| Compound | Symmetry | Functional | G [GPa] | Young's modulus E [GPa] |
|---|---|---|---|---|
| orthorhombic Sr$_{4}$CoPd$_{3}$ intermetallic | Amm2 | r²SCAN | 20 | 50 |
| triclinic K$_{3}$Mn$_{5}$Al$_{3}$SbO$_{18}$ | P1 | r2SCAN+rVV10 | 35 | 89 |
| monoclinic barium bismuth oxide Ba$_{3}$BiO$_{6}$ | P2$_{1}$/c | r²SCAN | 27 | 73 |
| rhombohedral Ni$_{2}$Fe$_{6}$O$_{9}$(TeO$_{3}$)$_{2}$ | R32 | r2SCAN+U+rVV10 | 45 | 112 |